DFT results

Compound	System	Method	Remark	log10 of the net rate per site in s⁻¹ at 150 °C, ignoring competing reactions	log10 of the net rate per site in s⁻¹ at 250 °C, ignoring competing reactions	log10 of the net rate per site in s⁻¹ at 350 °C, ignoring competing reactions
clean Ru(0001)	reaction [C3H3N2]* + Ru(tmm)(CO)3 → [C3H3N2]Ru(tmm)(CO)2* + CO (Ru(tmm)(CO)3 = tricarbonyl(trimethylenemethane)ruthenium) at a full inhibitor layer of imidazole (bound by imidazole → C3H3N2* + ½ H2; 4.4 per nm²), in-plane cell area 1.57 nm², pressure of the gas 10 Pa	transition-state theory on r2SCAN+rVV10	not checked against measurements; a spectator ligand has slipped on or left its metal; an unconfirmed saddle; the separated products may be too high; the top may be a constrained point on the way into the layer; with estimated vibrations	-11.7	-9.7	-8.3
hydroxylated monoclinic HfO2(-111), with 2.3 terminal OH and 2.3 bridging OH per nm²	reaction [C6H6N]* + Hf(NMe2)4 → NMe2* + [C6H6N]Hf(NMe2)3 (Hf(NMe2)4 = tetrakis(dimethylamido)hafnium) at a full inhibitor layer of aniline (bound by aniline + OH* → C6H6N* + H2O; 4.6 per nm²), 1.31 nm² cell, gas at 10 Pa	transition-state theory on rev-vdW-DF2//r2SCAN+rVV10	not checked against measurements; from a constrained structure, not a true saddle; the final products' energy is unknown; with estimated vibrations	-97.7	-80.7	-69.1